Simulation summary

crystal, symmetry, functional, result
SnRhY2Si, "C2/m, No. 12", DFT (r2SCAN), resistivity–mean free path product along the worst axis 47.1 ×10⁻¹⁶ Ω m²
PdNi3CaB, "P6/mmm, No. 191", DFT (r2SCAN), resistivity–mean free path product along the worst axis 18.1 ×10⁻¹⁶ Ω m²
In3Pt4Sr2Ge, "P-4m2, No. 115", DFT (r2SCAN), resistivity–mean free path product along the worst axis 39.1 ×10⁻¹⁶ Ω m²
Rh5Sc3, "Cmmm, No. 65", DFT (r2SCAN), resistivity–mean free path product along the worst axis 15.5 ×10⁻¹⁶ Ω m²
Al3Rh2Ca2, "C2/m, No. 12", DFT (r2SCAN), resistivity–mean free path product along the worst axis 29.4 ×10⁻¹⁶ Ω m²
AlPd2Ca, "R-3m, No. 166", DFT (r2SCAN), resistivity–mean free path product along the worst axis 17.5 ×10⁻¹⁶ Ω m²
CoNb4Si, "P4/mcc, No. 124", DFT (r2SCAN), resistivity–mean free path product along the worst axis 20.0 ×10⁻¹⁶ Ω m²
Pt2RuCoLa8, "P2/m, No. 10", DFT (r2SCAN), resistivity–mean free path product along the worst axis 34.5 ×10⁻¹⁶ Ω m²
Ca3AgIn3, C2/m, DFT (r2SCAN), resistivity–mean free path product along the worst axis 53.8 ×10⁻¹⁶ Ω m²
Fe3NiAl4, P4/mmm, DFT (r2SCAN), resistivity–mean free path product along the worst axis 24.9 ×10⁻¹⁶ Ω m²; transport spin polarisation 36 %
EuNi2P2, I4/mmm, DFT (r2SCAN), resistivity–mean free path product along the worst axis 16.7 ×10⁻¹⁶ Ω m²
AlCrVC, "P-6m2, No. 187", DFT (r2SCAN), resistivity–mean free path product along the worst axis 105 ×10⁻¹⁶ Ω m²